Relaxed structures from a DFT study of NH2NH adsorbed on Ir(111) precovered with 1.9 (Cp) per nm²

They can include metastable forms and reference structures, such as a clean host or a free molecule. Learned potentials proposed many of the starting structures, and made any amorphous part.

A slab (C15H18Ir150N2), relaxed in rev-vdW-DF2 with the first 100 atoms held:
185
Lattice="13.643 0 0 -6.8215 11.8152 0 0 0 27.5" pbc="T T F"
Ir 1.364 0.788 6
Ir 4.093 0.788 6
Ir 6.821 0.788 6
Ir 9.55 0.788 6
Ir 12.279 0.788 6
Ir 0 3.151 6
Ir 2.729 3.151 6
Ir 5.457 3.151 6
Ir 8.186 3.151 6
Ir 10.914 3.151 6
Ir -1.364 5.514 6
Ir 1.364 5.514 6
Ir 4.093 5.514 6
Ir 6.822 5.514 6
Ir 9.55 5.514 6
Ir -2.729 7.877 6
Ir 0 7.877 6
Ir 2.729 7.877 6
Ir 5.457 7.877 6
Ir 8.186 7.877 6
Ir -4.093 10.24 6
Ir -1.364 10.24 6
Ir 1.364 10.24 6
Ir 4.093 10.24 6
Ir 6.822 10.24 6
Ir 0 0 8.228
Ir 2.729 0 8.228
Ir 5.457 0 8.228
Ir 8.186 0 8.228
Ir 10.914 0 8.228
Ir -1.364 2.363 8.228
Ir 1.364 2.363 8.228
Ir 4.093 2.363 8.228
Ir 6.822 2.363 8.228
Ir 9.55 2.363 8.228
Ir -2.729 4.726 8.228
Ir 0 4.726 8.228
Ir 2.729 4.726 8.228
Ir 5.457 4.726 8.228
Ir 8.186 4.726 8.228
Ir -4.093 7.089 8.228
Ir -1.364 7.089 8.228
Ir 1.364 7.089 8.228
Ir 4.093 7.089 8.228
Ir 6.821 7.089 8.228
Ir -5.457 9.452 8.228
Ir -2.729 9.452 8.228
Ir 0 9.452 8.228
Ir 2.729 9.452 8.228
Ir 5.457 9.452 8.228
Ir 0 1.575 10.456
Ir 2.729 1.575 10.456
Ir 5.457 1.575 10.456
Ir 8.186 1.575 10.456
Ir 10.914 1.575 10.456
Ir -1.364 3.938 10.456
Ir 1.364 3.938 10.456
Ir 4.093 3.938 10.456
Ir 6.822 3.938 10.456
Ir 9.55 3.938 10.456
Ir -2.729 6.301 10.456
Ir 0 6.301 10.456
Ir 2.729 6.301 10.456
Ir 5.457 6.301 10.456
Ir 8.186 6.301 10.456
Ir -4.093 8.665 10.456
Ir -1.364 8.665 10.456
Ir 1.364 8.665 10.456
Ir 4.093 8.665 10.456
Ir 6.821 8.665 10.456
Ir -5.457 11.027 10.456
Ir -2.729 11.027 10.456
Ir 0 11.027 10.456
Ir 2.729 11.027 10.456
Ir 5.457 11.027 10.456
Ir 1.364 0.788 12.684
Ir 4.093 0.788 12.684
Ir 6.821 0.788 12.684
Ir 9.55 0.788 12.684
Ir 12.279 0.788 12.684
Ir 0 3.151 12.684
Ir 2.729 3.151 12.684
Ir 5.457 3.151 12.684
Ir 8.186 3.151 12.684
Ir 10.914 3.151 12.684
Ir -1.364 5.514 12.684
Ir 1.364 5.514 12.684
Ir 4.093 5.514 12.684
Ir 6.822 5.514 12.684
Ir 9.55 5.514 12.684
Ir -2.729 7.877 12.684
Ir 0 7.877 12.684
Ir 2.729 7.877 12.684
Ir 5.457 7.877 12.684
Ir 8.186 7.877 12.684
Ir -4.093 10.24 12.684
Ir -1.364 10.24 12.684
Ir 1.364 10.24 12.684
Ir 4.093 10.24 12.684
Ir 6.822 10.24 12.684
Ir 0.002 0.003 14.91
Ir 8.182 -0.001 14.912
Ir 1.346 2.348 14.9
Ir -1.354 2.36 14.915
Ir 4.092 2.386 14.934
Ir 6.838 2.35 14.904
Ir 9.537 2.354 14.911
Ir -2.727 4.74 14.901
Ir -0.005 4.744 14.9
Ir 2.723 4.728 14.881
Ir 5.456 4.726 14.892
Ir 8.193 4.723 14.882
Ir -4.079 7.079 14.91
Ir -1.36 7.088 14.912
Ir 1.367 7.073 14.948
Ir 4.09 7.095 14.898
Ir 6.809 7.088 14.917
Ir -2.717 9.45 14.896
Ir -5.449 9.471 14.911
Ir -0.004 9.454 14.935
Ir 2.723 9.462 14.898
Ir 5.459 9.464 14.897
Ir -4.103 11.808 14.905
Ir -1.348 11.808 14.911
Ir 4.089 11.81 14.914
Ir 2.751 1.586 17.049
Ir 5.427 1.601 17.046
Ir 10.91 1.612 17.035
Ir -1.373 3.924 17.043
Ir 1.335 3.923 17.048
Ir 1.409 8.643 17.047
Ir -4.104 8.675 17.049
Ir 6.842 3.949 17.061
Ir 9.521 3.953 17.069
Ir 2.719 6.278 17.143
Ir 5.519 6.337 17.112
Ir 8.179 6.292 17.066
Ir 6.831 8.646 17.052
Ir -1.387 8.675 17.144
Ir 4.096 8.683 17.071
Ir -2.731 11.017 17.059
Ir 2.742 11.014 17.144
Ir 5.448 11.008 17.138
Ir 4.064 3.919 17.155
Ir -0.016 1.597 17.277
Ir 8.19 1.614 17.282
Ir -2.775 6.293 17.282
Ir 0.009 6.291 17.285
Ir -5.434 11.009 17.285
Ir -0.019 11.026 17.279
N 3.64 5.247 18.74
N 4.857 5.947 19.11
C -1.384 8.087 19.196
C 2.245 11.333 19.191
C 5.943 11.301 19.19
C 6.718 0.008 19.314
C 8.869 1 19.272
C 12.953 0.969 19.27
C 0.716 1.278 19.313
C 7.462 1.3 19.315
C -2.152 5.814 19.317
C -0.663 5.798 19.316
C -2.577 7.188 19.276
C -0.206 7.162 19.277
C 7.327 10.736 19.277
C 0.866 10.761 19.27
C -5.355 11.805 19.318
H 3.102 4.934 19.558
H 5.502 5.33 19.624
H 4.646 6.811 19.629
H 12.181 1.623 19.68
H 9.636 1.66 19.68
H -3.532 7.54 19.671
H 0.753 7.482 19.691
H 7.511 9.738 19.679
H 0.694 9.769 19.686
H 1.134 2.181 19.758
H 7.038 2.203 19.755
H -2.736 5.002 19.752
H -0.103 4.973 19.758
H 3.006 10.887 19.843
H 5.181 10.851 19.839
H -4.361 11.725 19.761
H -1.096 11.736 19.759
H -1.387 8.969 19.851

A slab (C15H18Ir150N2), relaxed in rev-vdW-DF2 with the first 100 atoms held:
185
Lattice="13.643 0 0 -6.8215 11.8152 0 0 0 27.5" pbc="T T F"
Ir 1.364 0.788 6
Ir 4.093 0.788 6
Ir 6.821 0.788 6
Ir 9.55 0.788 6
Ir 12.279 0.788 6
Ir 0 3.151 6
Ir 2.729 3.151 6
Ir 5.457 3.151 6
Ir 8.186 3.151 6
Ir 10.914 3.151 6
Ir -1.364 5.514 6
Ir 1.364 5.514 6
Ir 4.093 5.514 6
Ir 6.822 5.514 6
Ir 9.55 5.514 6
Ir -2.729 7.877 6
Ir 0 7.877 6
Ir 2.729 7.877 6
Ir 5.457 7.877 6
Ir 8.186 7.877 6
Ir -4.093 10.24 6
Ir -1.364 10.24 6
Ir 1.364 10.24 6
Ir 4.093 10.24 6
Ir 6.822 10.24 6
Ir 0 0 8.228
Ir 2.729 0 8.228
Ir 5.457 0 8.228
Ir 8.186 0 8.228
Ir 10.914 0 8.228
Ir -1.364 2.363 8.228
Ir 1.364 2.363 8.228
Ir 4.093 2.363 8.228
Ir 6.822 2.363 8.228
Ir 9.55 2.363 8.228
Ir -2.729 4.726 8.228
Ir 0 4.726 8.228
Ir 2.729 4.726 8.228
Ir 5.457 4.726 8.228
Ir 8.186 4.726 8.228
Ir -4.093 7.089 8.228
Ir -1.364 7.089 8.228
Ir 1.364 7.089 8.228
Ir 4.093 7.089 8.228
Ir 6.821 7.089 8.228
Ir -5.457 9.452 8.228
Ir -2.729 9.452 8.228
Ir 0 9.452 8.228
Ir 2.729 9.452 8.228
Ir 5.457 9.452 8.228
Ir 0 1.575 10.456
Ir 2.729 1.575 10.456
Ir 5.457 1.575 10.456
Ir 8.186 1.575 10.456
Ir 10.914 1.575 10.456
Ir -1.364 3.938 10.456
Ir 1.364 3.938 10.456
Ir 4.093 3.938 10.456
Ir 6.822 3.938 10.456
Ir 9.55 3.938 10.456
Ir -2.729 6.301 10.456
Ir 0 6.301 10.456
Ir 2.729 6.301 10.456
Ir 5.457 6.301 10.456
Ir 8.186 6.301 10.456
Ir -4.093 8.665 10.456
Ir -1.364 8.665 10.456
Ir 1.364 8.665 10.456
Ir 4.093 8.665 10.456
Ir 6.821 8.665 10.456
Ir -5.457 11.027 10.456
Ir -2.729 11.027 10.456
Ir 0 11.027 10.456
Ir 2.729 11.027 10.456
Ir 5.457 11.027 10.456
Ir 1.364 0.788 12.684
Ir 4.093 0.788 12.684
Ir 6.821 0.788 12.684
Ir 9.55 0.788 12.684
Ir 12.279 0.788 12.684
Ir 0 3.151 12.684
Ir 2.729 3.151 12.684
Ir 5.457 3.151 12.684
Ir 8.186 3.151 12.684
Ir 10.914 3.151 12.684
Ir -1.364 5.514 12.684
Ir 1.364 5.514 12.684
Ir 4.093 5.514 12.684
Ir 6.822 5.514 12.684
Ir 9.55 5.514 12.684
Ir -2.729 7.877 12.684
Ir 0 7.877 12.684
Ir 2.729 7.877 12.684
Ir 5.457 7.877 12.684
Ir 8.186 7.877 12.684
Ir -4.093 10.24 12.684
Ir -1.364 10.24 12.684
Ir 1.364 10.24 12.684
Ir 4.093 10.24 12.684
Ir 6.822 10.24 12.684
Ir 6.838 2.348 14.906
Ir 1.355 2.351 14.893
Ir 4.094 2.386 14.932
Ir 9.539 2.354 14.911
Ir 12.278 2.357 14.899
Ir -2.726 4.739 14.901
Ir -0.004 4.745 14.901
Ir 2.724 4.728 14.88
Ir 5.456 4.724 14.893
Ir 8.194 4.721 14.881
Ir -4.079 7.08 14.909
Ir -1.36 7.086 14.913
Ir 1.368 7.073 14.946
Ir 4.091 7.095 14.899
Ir 6.809 7.089 14.92
Ir -2.717 9.449 14.895
Ir -5.455 9.469 14.903
Ir -0.005 9.453 14.934
Ir 2.725 9.463 14.898
Ir 5.458 9.473 14.905
Ir -4.101 11.802 14.912
Ir -1.347 11.808 14.91
Ir 1.359 11.814 14.914
Ir 4.092 11.799 14.926
Ir 6.821 11.811 14.909
Ir 5.43 1.601 17.047
Ir 10.914 1.611 17.035
Ir -1.371 3.911 17.041
Ir 1.408 8.639 17.046
Ir 6.832 8.645 17.044
Ir -4.101 8.674 17.044
Ir -0.001 1.602 17.145
Ir 2.752 1.586 17.056
Ir 1.336 3.91 17.052
Ir 6.844 3.949 17.062
Ir 9.525 3.948 17.069
Ir 2.718 6.275 17.142
Ir 5.521 6.335 17.113
Ir 8.18 6.293 17.066
Ir -1.389 8.671 17.144
Ir 4.086 8.676 17.069
Ir -2.732 11.016 17.062
Ir 2.73 11.01 17.143
Ir 4.063 3.918 17.153
Ir 8.186 1.613 17.286
Ir -2.775 6.289 17.281
Ir 0.01 6.287 17.28
Ir -5.419 11.026 17.285
Ir -0.022 11.023 17.279
Ir 5.448 11.021 17.275
N 3.637 5.239 18.737
N 4.855 5.936 19.111
C 0.026 1.022 19.192
C -1.388 8.081 19.196
C 2.23 11.329 19.193
C 6.701 -0.001 19.314
C 1.209 0.109 19.276
C 12.482 0.117 19.267
C 8.85 0.997 19.276
C 7.442 1.292 19.316
C -2.143 5.803 19.315
C -0.654 5.795 19.312
C -2.576 7.174 19.276
C -0.205 7.162 19.274
C -6.059 10.557 19.321
C 6.094 10.563 19.316
C 0.852 10.755 19.271
H 3.101 4.916 19.552
H 5.5 5.316 19.62
H 4.641 6.794 19.639
H 2.166 0.449 19.676
H 11.536 0.467 19.678
H 9.609 1.665 19.687
H -2.721 4.986 19.748
H -0.089 4.972 19.75
H -3.532 7.518 19.675
H 0.753 7.487 19.683
H 0.683 9.762 19.685
H 0.026 1.911 19.836
H 7.016 2.195 19.754
H -5.491 9.736 19.761
H 5.517 9.751 19.761
H 2.989 10.879 19.848
H -1.115 11.725 19.753
H -1.396 8.962 19.85

A slab (C15H18Ir150N2), relaxed in rev-vdW-DF2 with the first 100 atoms held:
185
Lattice="13.643 0 0 -6.8215 11.8152 0 0 0 27.5" pbc="T T F"
Ir 1.364 0.788 6
Ir 4.093 0.788 6
Ir 6.821 0.788 6
Ir 9.55 0.788 6
Ir 12.279 0.788 6
Ir 0 3.151 6
Ir 2.729 3.151 6
Ir 5.457 3.151 6
Ir 8.186 3.151 6
Ir 10.914 3.151 6
Ir -1.364 5.514 6
Ir 1.364 5.514 6
Ir 4.093 5.514 6
Ir 6.822 5.514 6
Ir 9.55 5.514 6
Ir -2.729 7.877 6
Ir 0 7.877 6
Ir 2.729 7.877 6
Ir 5.457 7.877 6
Ir 8.186 7.877 6
Ir -4.093 10.24 6
Ir -1.364 10.24 6
Ir 1.364 10.24 6
Ir 4.093 10.24 6
Ir 6.822 10.24 6
Ir 0 0 8.228
Ir 2.729 0 8.228
Ir 5.457 0 8.228
Ir 8.186 0 8.228
Ir 10.914 0 8.228
Ir -1.364 2.363 8.228
Ir 1.364 2.363 8.228
Ir 4.093 2.363 8.228
Ir 6.822 2.363 8.228
Ir 9.55 2.363 8.228
Ir -2.729 4.726 8.228
Ir 0 4.726 8.228
Ir 2.729 4.726 8.228
Ir 5.457 4.726 8.228
Ir 8.186 4.726 8.228
Ir -4.093 7.089 8.228
Ir -1.364 7.089 8.228
Ir 1.364 7.089 8.228
Ir 4.093 7.089 8.228
Ir 6.821 7.089 8.228
Ir -5.457 9.452 8.228
Ir -2.729 9.452 8.228
Ir 0 9.452 8.228
Ir 2.729 9.452 8.228
Ir 5.457 9.452 8.228
Ir 0 1.575 10.456
Ir 2.729 1.575 10.456
Ir 5.457 1.575 10.456
Ir 8.186 1.575 10.456
Ir 10.914 1.575 10.456
Ir -1.364 3.938 10.456
Ir 1.364 3.938 10.456
Ir 4.093 3.938 10.456
Ir 6.822 3.938 10.456
Ir 9.55 3.938 10.456
Ir -2.729 6.301 10.456
Ir 0 6.301 10.456
Ir 2.729 6.301 10.456
Ir 5.457 6.301 10.456
Ir 8.186 6.301 10.456
Ir -4.093 8.665 10.456
Ir -1.364 8.665 10.456
Ir 1.364 8.665 10.456
Ir 4.093 8.665 10.456
Ir 6.821 8.665 10.456
Ir -5.457 11.027 10.456
Ir -2.729 11.027 10.456
Ir 0 11.027 10.456
Ir 2.729 11.027 10.456
Ir 5.457 11.027 10.456
Ir 1.364 0.788 12.684
Ir 4.093 0.788 12.684
Ir 6.821 0.788 12.684
Ir 9.55 0.788 12.684
Ir 12.279 0.788 12.684
Ir 0 3.151 12.684
Ir 2.729 3.151 12.684
Ir 5.457 3.151 12.684
Ir 8.186 3.151 12.684
Ir 10.914 3.151 12.684
Ir -1.364 5.514 12.684
Ir 1.364 5.514 12.684
Ir 4.093 5.514 12.684
Ir 6.822 5.514 12.684
Ir 9.55 5.514 12.684
Ir -2.729 7.877 12.684
Ir 0 7.877 12.684
Ir 2.729 7.877 12.684
Ir 5.457 7.877 12.684
Ir 8.186 7.877 12.684
Ir -4.093 10.24 12.684
Ir -1.364 10.24 12.684
Ir 1.364 10.24 12.684
Ir 4.093 10.24 12.684
Ir 6.822 10.24 12.684
Ir 2.734 0 14.908
Ir -1.363 2.38 14.914
Ir 1.382 2.353 14.904
Ir 4.089 2.353 14.898
Ir 6.821 2.373 14.906
Ir 9.553 2.375 14.898
Ir 0.001 4.72 14.894
Ir 2.734 4.729 14.885
Ir 5.475 4.712 14.914
Ir 8.189 4.724 14.911
Ir 10.918 4.706 14.934
Ir -1.354 7.082 14.905
Ir 1.36 7.09 14.93
Ir 4.097 7.107 14.912
Ir 6.824 7.085 14.899
Ir 9.542 7.086 14.891
Ir 0.006 9.448 14.896
Ir 5.443 9.446 14.906
Ir -5.455 9.459 14.9
Ir -2.723 9.468 14.913
Ir 2.732 9.452 14.91
Ir -6.82 11.814 14.9
Ir -1.375 11.807 14.905
Ir 1.381 11.814 14.918
Ir 4.082 11.811 14.907
Ir -0.023 1.589 17.05
Ir 5.468 1.58 17.041
Ir 8.181 1.561 17.045
Ir -2.732 6.342 17.036
Ir -0.013 11.03 17.048
Ir 5.48 11.049 17.046
Ir 10.93 1.586 17.066
Ir 1.406 3.935 17.053
Ir 4.082 3.95 17.066
Ir -0.007 6.292 17.144
Ir 2.74 6.259 17.058
Ir 5.439 6.31 17.053
Ir 8.184 6.334 17.148
Ir -4.098 8.642 17.054
Ir -1.361 8.661 17.071
Ir 1.346 8.666 17.143
Ir 6.83 8.66 17.064
Ir -5.486 11.014 17.145
Ir 9.559 3.933 17.249
Ir -1.346 3.953 17.189
Ir 2.718 1.596 17.273
Ir 6.791 3.936 17.276
Ir 4.112 8.642 17.274
Ir -2.711 11.002 17.276
Ir 2.723 11.062 17.276
N -1.014 4.45 19.185
N -0.317 5.743 19.174
C 8.197 5.728 19.192
C 1.856 8.953 19.192
C -4.965 11.299 19.189
C 2.048 0.966 19.269
C 3.452 1.274 19.312
C 8.921 3.445 19.303
C 7.431 3.455 19.311
C 7.003 4.828 19.271
C 9.373 4.806 19.259
C 3.236 8.376 19.27
C 4.205 9.438 19.307
C 2.059 10.435 19.273
C -3.582 10.732 19.269
C 3.466 10.732 19.309
C -2.621 11.801 19.312
H -0.307 3.78 19.521
H 10.351 5.108 19.64
H -0.931 6.441 19.61
H 1.272 1.615 19.677
H 9.497 2.624 19.732
H 6.051 5.178 19.672
H 0.577 5.697 19.68
H 3.418 7.378 19.673
H 5.201 9.347 19.744
H -3.398 9.734 19.67
H 1.29 11.093 19.683
H 3.896 11.633 19.747
H 3.868 2.182 19.751
H 6.855 2.643 19.755
H 8.21 6.615 19.838
H 1.088 8.523 19.848
H -5.732 10.853 19.836
H -1.627 11.716 19.752

A slab (C15H18Ir150N2), relaxed in rev-vdW-DF2 with the first 100 atoms held:
185
Lattice="13.643 0 0 -6.8215 11.8152 0 0 0 27.5" pbc="T T F"
Ir 1.364 0.788 6
Ir 4.093 0.788 6
Ir 6.821 0.788 6
Ir 9.55 0.788 6
Ir 12.279 0.788 6
Ir 0 3.151 6
Ir 2.729 3.151 6
Ir 5.457 3.151 6
Ir 8.186 3.151 6
Ir 10.914 3.151 6
Ir -1.364 5.514 6
Ir 1.364 5.514 6
Ir 4.093 5.514 6
Ir 6.822 5.514 6
Ir 9.55 5.514 6
Ir -2.729 7.877 6
Ir 0 7.877 6
Ir 2.729 7.877 6
Ir 5.457 7.877 6
Ir 8.186 7.877 6
Ir -4.093 10.24 6
Ir -1.364 10.24 6
Ir 1.364 10.24 6
Ir 4.093 10.24 6
Ir 6.822 10.24 6
Ir 0 0 8.228
Ir 2.729 0 8.228
Ir 5.457 0 8.228
Ir 8.186 0 8.228
Ir 10.914 0 8.228
Ir -1.364 2.363 8.228
Ir 1.364 2.363 8.228
Ir 4.093 2.363 8.228
Ir 6.822 2.363 8.228
Ir 9.55 2.363 8.228
Ir -2.729 4.726 8.228
Ir 0 4.726 8.228
Ir 2.729 4.726 8.228
Ir 5.457 4.726 8.228
Ir 8.186 4.726 8.228
Ir -4.093 7.089 8.228
Ir -1.364 7.089 8.228
Ir 1.364 7.089 8.228
Ir 4.093 7.089 8.228
Ir 6.821 7.089 8.228
Ir -5.457 9.452 8.228
Ir -2.729 9.452 8.228
Ir 0 9.452 8.228
Ir 2.729 9.452 8.228
Ir 5.457 9.452 8.228
Ir 0 1.575 10.456
Ir 2.729 1.575 10.456
Ir 5.457 1.575 10.456
Ir 8.186 1.575 10.456
Ir 10.914 1.575 10.456
Ir -1.364 3.938 10.456
Ir 1.364 3.938 10.456
Ir 4.093 3.938 10.456
Ir 6.822 3.938 10.456
Ir 9.55 3.938 10.456
Ir -2.729 6.301 10.456
Ir 0 6.301 10.456
Ir 2.729 6.301 10.456
Ir 5.457 6.301 10.456
Ir 8.186 6.301 10.456
Ir -4.093 8.665 10.456
Ir -1.364 8.665 10.456
Ir 1.364 8.665 10.456
Ir 4.093 8.665 10.456
Ir 6.821 8.665 10.456
Ir -5.457 11.027 10.456
Ir -2.729 11.027 10.456
Ir 0 11.027 10.456
Ir 2.729 11.027 10.456
Ir 5.457 11.027 10.456
Ir 1.364 0.788 12.684
Ir 4.093 0.788 12.684
Ir 6.821 0.788 12.684
Ir 9.55 0.788 12.684
Ir 12.279 0.788 12.684
Ir 0 3.151 12.684
Ir 2.729 3.151 12.684
Ir 5.457 3.151 12.684
Ir 8.186 3.151 12.684
Ir 10.914 3.151 12.684
Ir -1.364 5.514 12.684
Ir 1.364 5.514 12.684
Ir 4.093 5.514 12.684
Ir 6.822 5.514 12.684
Ir 9.55 5.514 12.684
Ir -2.729 7.877 12.684
Ir 0 7.877 12.684
Ir 2.729 7.877 12.684
Ir 5.457 7.877 12.684
Ir 8.186 7.877 12.684
Ir -4.093 10.24 12.684
Ir -1.364 10.24 12.684
Ir 1.364 10.24 12.684
Ir 4.093 10.24 12.684
Ir 6.822 10.24 12.684
Ir 0.001 0.002 14.912
Ir 5.466 0 14.899
Ir 8.189 0 14.912
Ir 1.346 2.348 14.901
Ir 9.54 2.348 14.907
Ir -1.355 2.357 14.92
Ir 4.09 2.387 14.93
Ir 6.838 2.357 14.907
Ir -2.727 4.738 14.902
Ir -0.003 4.743 14.899
Ir 2.724 4.728 14.883
Ir 5.455 4.728 14.891
Ir 8.195 4.722 14.882
Ir -4.077 7.077 14.91
Ir -1.358 7.087 14.91
Ir 1.367 7.073 14.949
Ir 4.09 7.096 14.9
Ir 6.809 7.088 14.916
Ir -2.717 9.447 14.893
Ir 0.005 9.445 14.921
Ir -5.449 9.47 14.909
Ir 2.73 9.474 14.916
Ir 5.458 9.466 14.901
Ir -4.102 11.809 14.898
Ir 4.082 11.803 14.925
Ir 2.753 1.586 17.046
Ir 5.424 1.602 17.048
Ir 10.911 1.608 17.037
Ir -1.372 3.92 17.045
Ir 1.333 3.924 17.049
Ir 1.41 8.643 17.048
Ir -4.099 8.671 17.045
Ir 6.841 3.949 17.064
Ir 9.521 3.951 17.066
Ir 2.721 6.272 17.144
Ir 5.52 6.338 17.113
Ir 8.183 6.289 17.067
Ir 6.837 8.643 17.052
Ir -1.38 8.682 17.141
Ir 4.102 8.678 17.076
Ir -2.721 11.02 17.055
Ir -0.033 11.029 17.133
Ir 5.464 10.996 17.142
Ir 4.062 3.92 17.154
Ir -0.015 1.593 17.283
Ir 8.163 1.609 17.269
Ir -2.769 6.291 17.282
Ir 0.012 6.295 17.281
Ir -5.42 11.008 17.27
Ir 2.734 11.013 17.309
N 3.643 5.245 18.743
N 4.862 5.942 19.112
C -1.381 8.099 19.191
C 0.407 11.325 19.185
C 6.018 11.255 19.191
C 1.524 0.006 19.301
C 9.564 0.023 19.333
C 12.987 0.929 19.276
C 7.411 0.993 19.257
C 0.742 1.274 19.309
C 8.812 1.308 19.32
C -2.133 5.822 19.318
C -0.643 5.817 19.317
C -2.568 7.192 19.273
C -0.197 7.185 19.273
C 7.414 10.726 19.267
C 1.788 10.763 19.286
H 6.622 1.648 19.631
H 3.108 4.929 19.562
H 5.509 5.322 19.62
H 4.654 6.804 19.637
H 12.204 1.566 19.692
H -3.524 7.537 19.671
H 0.758 7.52 19.68
H 7.625 9.736 19.675
H 1.976 9.775 19.71
H -4.293 11.764 19.722
H 1.141 2.184 19.757
H 9.219 2.216 19.767
H -2.709 5.007 19.758
H -0.078 4.996 19.76
H -1.385 8.982 19.844
H -0.372 10.888 19.821
H 3.707 11.767 19.826
H 5.291 10.764 19.851
